First-principles data

Ti2SiN in R3m, No. 160 | rSCAN | mean density of states in a window of roughly ±0.2 eV centred on EF 0.293 states/eV per atom | average Fermi velocity 5.768 10⁵ m/s